## parallel bilayer of GaSe-type AlSe on GaSe in AbbA AbbA stacking, sites lettered from the bottom, anions in capitals, strained to a common lattice
rev-vdW-DF2 results
remark: not checked against measurements; sensitive to the choice of valence shells
energy relative to AbbA BccB stacking: 65.58 meV per unit cell
interlayer spacing between the facing atomic planes: 3.866 Å

## gaseous Ir(EtCp), name: (ethylcyclopentadienyl)iridium
G0W0@ωB97X-D3(BJ)//ωB97X-D3(BJ) results
remark: not checked against measurements
binding energy of occupied level 7 (counted from the highest, with levels of like energy grouped): 8.2 eV
binding energy of occupied level 8 (counted from the highest, with levels of like energy grouped): 8.4 eV
binding energy of occupied level 9 (counted from the highest, with levels of like energy grouped): 9.6 eV
binding energy of occupied level 10 (counted from the highest, with levels of like energy grouped): 10.2 eV
binding energy of occupied level 11 (counted from the highest, with levels of like energy grouped): 10.5 eV
binding energy of occupied level 12 (counted from the highest, with levels of like energy grouped): 12.3 eV

## aqueous complexation [Fe(C6H4O2)2(H2O)2]⁻ + C6H4O2²⁻ = [Fe(C6H4O2)3]³⁻ + 2 H2O, ligand, in any protonation state: catecholate
r2SCAN-D4/SMD//B3LYP-D4 with 12 explicit outer waters results
remark: the same calculation in ωB97M-V/SMD missed its lab check; the method's mean absolute error on like measurements is 2.9 log units
log10 of the binding constant at 25 °C: 9.9

## layer of (100)-oriented o-Hf0.5Zr0.5O2 with an amorphous SiO2 underlayer, O atom (bonded to 2 Hf at 2.12 to 2.19 Å and 2 Zr at 2.14 to 2.29 Å; 2.4 Å from the defect's centre; 5.1 Å into the orthorhombic Hf0.5Zr0.5O2 from the interface) at an O vacancy (charge 0; 5.9 Å into the orthorhombic Hf0.5Zr0.5O2 from the interface) in a stack
HSE06 ΔSCF results
remark: atoms' shifts narrowly missed their lab check; one small model of the interface; the alloy is an ordered stand-in
core-level O 1s binding-energy shift (relative to the mean line inside the orthorhombic Hf0.5Zr0.5O2 without the defect): 0.27 eV

## a-GaZnO (Ga:Zn = 1:5), O atom (bonded to 1 Ga and 2 Zn; 3.06 Å from the defect) at an O vacancy holding two H (charge 0; as two H on metals; the missing O was bonded to 4 Zn; nearest metals Zn at 1.6 Å, Zn at 2.1 Å, Zn at 2.1 Å, Zn at 2.7 Å and Zn at 3.5 Å)
LAK on r2SCAN geometries results
remark: such values missed their lab check; a learned potential made the glass; includes a lasting rearrangement of the glass
quadrupole coupling C_Q of ¹⁷O: 4.62 MHz

## clean (10-10) surface of AlN, surface N atom (bonded to 3 Al, and to Al of the adsorbate; 0.1 Å above the adsorbate-free surface's top heavy atom) beside reacted AlMe2(OiPr) (split into C4H10AlO (on Al and N) and CH3 (on Al)), coverage 0.59 per nm²
HSE06 ΔSCF on r2SCAN+rVV10 geometries results
remark: its lab check passed, but had no case like this; other products may be lower
core-level N 1s binding energy (from the vacuum level of the adsorbate-free surface, calibrated to one measured line): 401.58 eV
core-level N 1s binding-energy shift (relative to the substrate's own line): 0.46 eV

## diamond-cubic Ge [Fd-3m], As on Ge's site next to S on Ge's site, in its lowest form at each charge
DD-r2SCAN results
lowest principal value of the elastic dipole (positive if it expands the crystal) (charge +1, Fermi level at the valence band top): -2.6 eV
middle principal value of the elastic dipole (positive if it expands the crystal) (charge +1, Fermi level at the valence band top): -2.6 eV
highest principal value of the elastic dipole (positive if it expands the crystal) (charge +1, Fermi level at the valence band top): 12.1 eV

## substitutional N on the O site in amorphous Ga-Zn-O (Ga:Zn = 1:1), Fermi level at the conduction band minimum, against ½N2 and ½O2
r2SCAN results
remark: a learned potential made the glass; not checked against measurements, and a related check on crystals missed
standard deviation over sites of the formation energy (charge +1): 0.39 eV
standard deviation over sites of the formation energy (charge -1): 0.28 eV

## elementary step Ru(acac)2(CO)2* → Ru(CH3C(O)CHC(CH2)O)(acac)(CO)2* + H* on Ru(0001) with 12.6 Si nm⁻² preadsorbed, 1.59 nm² cell, acac: acetylacetonate
r2SCAN+rVV10//rev-vdW-DF2 results
remark: the same calculation in rev-vdW-DF2 missed its lab check on clean surfaces' barriers; the layer has a lower arrangement that the search missed; the search may have missed a lower arrangement of the layer; DFT didn't follow the whole path
energy of the transition state relative to the gas-phase reactant: -0.83 eV

## Pd substituting for one Ni atom 2.0 Å beneath the (111) surface of ferromagnetic Ni
rev-vdW-DF2 results
height of Pd above the clean surface's top atoms: -1.94 Å
displacement of Pd from the lattice site: 0.06 Å
distance from Pd to the nearest Ni: 2.50 Å
Bader charge of Pd: -0.28 e
change in the slab's magnetic moment: -0.2 μB
largest displacement of a host atom: 0.12 Å

## clean a-Al2O3 slab, surface Al atom (bonded to 5 O; 2.4 Å below the adsorbate-free surface's top heavy atom) beside intact adsorbed PH3, coverage 0.90 per nm²
PBEsol ΔSCF on r2SCAN+rVV10 geometries results
remark: its lab check passed, but had no case like this; one small patch, and a learned potential made the glass; its calibration, in a metal, may not carry over
core-level Al 2p3/2 binding energy (from the vacuum level of the adsorbate-free surface, calibrated to one measured line): 80.03 eV

## dimerized Si(100)-(2×1) with one terminal Si-H bond per dimer atom, etch step (*Si)2(*SiH)Si• + Cl2(g) → (*Si)2(*SiH)SiCl + Cl(g) (the dangling bond taking Cl from Cl2), 1.18 nm² cell
RPBE//r2SCAN+rVV10 results
remark: not checked against measurements; without the halogen atom's spin-orbit coupling
adsorption energy before reaction (negative if bound): 0.11 eV

## cluster of 2 Fe atoms on the bare InP(110) surface, lowest form found, including any reaction with the surface
r2SCAN+rVV10 results
remark: this method missed its lab check; an atom lies within the surface; the lowest form lies wholly beneath the top layer; it reacts with the surface, and a lower structure may well be missing
binding energy per atom against isolated adatoms (positive if bound): 0.07 eV
energy per atom relative to the bulk metal: 1.11 eV
binding energy per atom against free atoms (positive if bound): 3.77 eV

## monolayer boron phosphide on a polar monolayer of α-In2Se3-type Ga2S3, 2×2 on √3×√3 cells, rotated by 30°, the polar layer strained to fit, the polar layer's dipole away from boron phosphide, which lies on its sixfold side
rev-vdW-DF2 with spin-orbit coupling results
remark: not checked against measurements; rough, as the gap is nearly or fully closed
valence band edge of boron phosphide relative to the vacuum below the polar layer: -4.336 eV

## B1 PbS, Ar interstitial defect
r2SCAN+rVV10 results
distance from the Ar atom to its nearest neighbour, Pb (charge 0): 2.91 Å

## interstitial O near the interface of amorphous HfO2 on monolayer WSe2, 0.1 Å into the monolayer WSe2 from interface 1, bonded to 1 Hf + 1 Se at charge 0, bonded to 3 Hf at charge -2
r2SCAN+rVV10 results
remark: one site in one model; includes a wider rearrangement of the stack; the defect moves or rebonds away from this site; not converged with the cell's size; its depth differs with its charge; the same calculation in HSE06 missed its lab check
effective correlation energy U (charge -1): -2.10 eV

## O vacancy–H complex in the interface region of Al2O3 on 4H-SiC(0001), 0.8 Å into the amorphous Al2O3 from interface 1, the Si face, (0001), of 4H-SiC against Al2O3
TASK results
remark: one site in one model; a metastable level in HSE06; includes a wider rearrangement of the stack; the same calculation in HSE06 missed its lab check
transition level above valence band of 4H-SiC (0/-1): 2.54 eV

## bare monoclinic HfO2(-111), C atom (bonded to 3 H and N; one of 4 alike) of intact adsorbed Hf(NEtMe)4, coverage 0.76 per nm²
r2SCAN ΔSCF on r2SCAN+rVV10 geometries results
remark: not checked against measurements
core-level C 1s binding-energy shift (relative to C bonded to 3 H and N in gaseous Hf(NEtMe)4, a mean over 4 such atoms): -0.69 eV
initial-state part of the C 1s shift (relative to C bonded to 3 H and N in gaseous Hf(NEtMe)4, a mean over 4 such atoms): 0.45 eV
final-state (screening) part of the C 1s shift (relative to C bonded to 3 H and N in gaseous Hf(NEtMe)4, a mean over 4 such atoms): -1.14 eV

## TaN [P-6m2], Ca on Ta's site, rich limits set by the pure elements or spontaneous vacancies, ignoring other compounds
r2SCAN results
remark: not checked against measurements; a structure wasn't relaxed in its final electronic state
solution energy (Ta-rich, Ca from bulk Ca): 2.87 eV
solution energy (N-rich, Ca from bulk Ca): 0.22 eV

## InN in the P63mc structure containing 8.9×10²⁰ tellurium impurities per cubic centimeter on 2.78% of the nitrogen lattice positions, periodic array of neutral dopants, at the undoped r2SCAN lattice, no spin-orbit coupling
r2SCAN results
remark: not checked against measurements
Fermi level above the conduction band edge (undoped host with as many electrons in rigid bands): 1.582 eV
density of states at the Fermi level (undoped host with as many electrons in rigid bands): 1.7e+21 per eV per cm³

## amorphous oxide with a metal composition of In:Ga:Zn = 3:2:1, Ga atom (bonded to 4 O at 1.82 to 1.83 Å), defect-free, quenched sample 8
r2SCAN with semicore states results
remark: such values missed their lab check; a learned potential made the glass
quadrupole coupling C_Q of ⁷¹Ga: 10.9 MHz

## wurtzite ZnO with Sc on 8.33% of the cation sites and compensating vacancies on 4.17% of the cation sites, stress-free, one quasi-random Zn42Sc4O48 cell, single domain
HSE06 results
remark: not checked against measurements
elastic constant C11: 188 GPa
elastic constant C12: 109 GPa
elastic constant C13: 87 GPa
elastic constant C33: 113 GPa
elastic constant C44: 41 GPa

## interstitial Sr atom in phosphosilicate glass with P/Si ratio 1/8, charge +2, mean over cells
r2SCAN results
remark: not checked against measurements; the glass is a bond-switching model
barrier to migrate 10 Å from its lowest site: 1.95 eV

## dissociation of [TeO(HO2)2(OH)3]⁻ into [TeO2(HO2)2(OH)2]²⁻ and H⁺ in water, ligand, in any protonation state: peroxide
r2SCAN-D4/SMD//B3LYP-D4 with no outer waters and a literature proton hydration energy results
remark: the same calculation in ωB97M-V/SMD missed its lab check; the method's mean absolute error on like measurements is 4.0 log units
pKa at 25 °C: 10.8

## a-InGaZnO4 (cooling rate 3 K/ps), O atom (of a hydroxyl; neighbours Ga at 1.95 Å (which has 5 O), In at 2.12 Å (6 O); H at 0.982 Å; 0.98 Å from the defect) at interstitial H (charge +1; as a hydroxyl; nearest metals Ga at 2.3 Å, Ga at 2.6 Å, In at 2.8 Å, Zn at 2.9 Å and In at 3.0 Å)
LAK with a full core hole on r2SCAN geometries results
remark: such values missed their lab check; a learned potential made the glass; includes a lasting rearrangement of the glass
shift of the onset of the O K-edge absorption (relative to the same atom without the defect): 1.89 eV
shift of the centroid of the O K-edge absorption (relative to the same atom without the defect): 1.35 eV

## anatase TiO2 [#141], complex formed by substitutional N on the O site and substitutional N on the O site, charge -1, spin 1/2, about C1 symmetry, nucleus: N with 3 Ti at 1.96 to 2.05 Å, part of the defect and with the most spin
HSE06 results
remark: this charge is never the stable one
net p spin on the atom (in its PAW sphere): 0.494 electrons

## cleavage by HF with H3PO4 of the Si–N bond of Si(OSiH3)3–NHSiH3, a silicon oxynitride cluster, in aqueous medium, 3 further explicit waters, etchant at 1 mol/L, its parts already together, associative path
PBE0-D3(BJ)/SMD//B3LYP-D4 results
remark: this method missed its lab check; ωB97M-V's Si-N barriers are far below those from measured etch rates
Gibbs energy barrier at 25 °C (largest rise from the reactants or any minimum reached first): 59.0 kJ/mol
log10 of the Eyring rate per bond in s⁻¹ (25 °C, 1 mol/L of preassociated etchant): 2.5

## interstitial O near the a-Al2O3/a-In3GaZn2O8 interface, 2.2 Å into the amorphous Al2O3 from interface 1, bonded to 1 Al + 1 In + 1 O at charge +2, bonded to 2 Al + 1 In at charge -2, Fermi level at the VBM of amorphous In3GaZn2O8, against O2 molecules
r2SCAN results
remark: one site in one model; the defect moves or rebonds away from this site; its depth differs with its charge; not checked against measurements
formation energy (charge -2): 3.27 eV

## non-crystalline Ta2O5, one Ne atom, at one cell's bottleneck, in a ring of 5 Ta and 5 O atoms, centred 1.72 Å from the nearest atom of the undisturbed glass, closest contact Ne to O 2.23 Å
transition-state theory on r2SCAN+rVV10 results
remark: not checked against measurements; a learned potential made the glass; the top is approximate, as no saddle converged; uncertain by an order of magnitude or more; a real film may be far more permeable
log10 of the permeability in mol/(m s Pa) (that cell's, dilute gas, 25 °C): -37.0
log10 of the permeability in mol/(m s Pa) (that cell's, dilute gas, 200 °C): -28.5
log10 of the permeability in mol/(m s Pa) (that cell's, dilute gas, 400 °C): -24.2

## SiO2 in the α-cristobalite phase with 4.9 Cl atoms per nm² on its (101) facet, one impact of a neutral 25 eV Ar atom, incident along the normal, on a line that passes 1.52 Å from Cl 1.5 Å above the top and 1.48 Å from Si 0.5 Å below the top, slab at 0 K
r2SCAN results
remark: not checked against measurements; one trajectory, not a mean
lasting energy change (of the relaxed slab holding the Ar and whatever left it, at rest, over the untouched slab and the free projectile): 1.78 eV

## SnSSe (Se-Sn-S from the bottom) on SnS2 bilayer with the SnS2 layer on AbC and the SnSSe layer on BcA sites, sites lettered from the bottom, anions in capitals, strained to a common lattice
rev-vdW-DF2 results
remark: not checked against measurements
electrostatic potential step (vacuum above minus below): -281.3 mV
interlayer shear mode of rigid layers: 14.9 cm-1
interlayer breathing mode of rigid layers: 29.8 cm-1

## bixbyite In2O3, substitutional Cd on the In site, charge 0, spin 1/2, on the In site with 6 O at a mean 2.19 Å, about C2 symmetry, nucleus: O with 3 In at 2.15 to 2.20 Å and 1 Cd at 2.25 Å, 2.82 Å from the atom with the most spin, mean of 2 alike
HSE06 results
principal ¹⁷O hyperfine value (smallest in size): 6.60 MHz
principal ¹⁷O hyperfine value (middle in size): 6.77 MHz
principal ¹⁷O hyperfine value (largest in size): -69.8 MHz
core-polarization part of the isotropic ¹⁷O hyperfine coupling: 22.4 MHz